DFT results

Zr5P2Te4 (space group R-3m)
functional: r²SCAN+rVV10
theoretical density: 6.60 g/cm^3
energy above the lowest-energy combination of other phases: 26 meV atom⁻¹
E_coh per atom: 5.55 eV per atom
electronic DOS g(E_F): 0.27 per eV per atom

YFe5B2 (space group Immm)
functional: r²SCAN
bulk elastic modulus: 169 GPa